First-principles data

bare TiN(100), RuO4 adsorbed on a full inhibitor layer of HCOOH (bound by HCOOH → CHO2* + ½ H2; 5.6 per nm²), 1.78 nm² cell | transition-state theory on optB88-vdW//r2SCAN+rVV10 (remark: not checked against measurements; its electronic state is in doubt; the adsorbed precursor is ionized, so this holds only at about one per cell; with estimated vibrations) | Arrhenius activation energy of molecular desorption (250 °C) 0.78 eV | log10 of the rate constant of molecular desorption in s⁻¹ (150 °C) 6.1 | log10 of the rate constant of molecular desorption in s⁻¹ (250 °C) 7.9 | log10 of the rate constant of molecular desorption in s⁻¹ (350 °C) 9.1
the aqueous cleavage of the Si-Si bond of SiH(NH2)2-SiH3 (a cluster model of silicon-rich nitride) by HF2⁻, 3 further explicit waters, etchant at 1 mol/L, associative path | DLPNO-CCSD(T)/CBS//B3LYP-D4 plus ωB97M-V/SMD solvation (remark: this method missed its lab check; in ωB97M-V/SMD it lies below a neighboring minimum, so is no barrier from that side) | Gibbs energy of the first transition state relative to the separated reactants (Si-F forms, 25 °C) 39.8 kJ/mol
rocksalt MgO with 8 Mg replaced by Ca in a supercell of 16 formula units, SQS, no configurational averaging, zero stress, space group: P1, pseudocubic axes: a ≤ b ≤ c | r2SCAN+rVV10 (remark: not checked against measurements; includes local shifts around the defects) | mean polar displacement of Mg along a 0.011 Å | mean polar displacement of Mg along b 0.002 Å | mean polar displacement of Mg along c 0.004 Å | ionic polarization from formal charges 1.0 μC/cm²
Ru(c-CCHCHCHCH)(CH₃)(CO)₂* → Ru(CH₃)(CO)₂* + c-CCHCHCHCH* on Ru(0001) | harmonic transition-state theory on rev-vdW-DF2 (remark: this method missed its lab check on barriers) | log10 of the forward rate constant in s⁻¹ (200 °C) 2.8 | log10 of the forward rate constant in s⁻¹ (300 °C) 4.5 | log10 of the forward rate constant in s⁻¹ (400 °C) 5.8 | log10 of the backward rate constant in s⁻¹ (300 °C, per site at unit coverages) 10.9
NiO(acac)/Ni(111) adsorption system, acac: acetylacetonate | rev-vdW-DF2 | net Bader charge on the adsorbate -0.97 e | work function change on adsorption (one adsorbate per 0.85 nm²) -0.95 eV | highest harmonic wavenumber of the adsorbate 3038 cm-1
non-crystalline Si₃N₄ with 4.3 NH₂ and 4.3 NH groups per square nanometre and WF₅ grafted onto N by reaction of WF₆ with a surface N-H group (HF released), H2 adsorbed, surface cell area 1.16 nm² | rev-vdW-DF2//r2SCAN+rVV10 (remark: not checked against measurements; one patch of a glass that a learned potential made; the precursor's own reaction is doubtful; the slab has a lower form) | molecular adsorption energy (negative if bound) -0.09 eV
F atom elimination from SiOF₂ upon gas-phase electron capture to leave the SiOF⁻ anion | PBE0-D3(BJ)//ωB97X-D3(BJ) (remark: not checked against measurements) | thermochemical threshold energy at 0 K 3.15 eV
zinc- and silicon-codoped wurtzite AlN, with 8.33% and 8.33% of cation sites occupied, respectively, σ = 0, monodomain, single SQS configuration, Al₄₀Zn₄Si₄N₄₈ | r2SCAN+rVV10 (remark: not checked against measurements) | piezoelectric constant e33 1.40 C/m² | piezoelectric constant e31 -0.57 C/m² | piezoelectric constant e15 -0.31 C/m² | piezoelectric constant e31,f of a clamped film -0.97 C/m²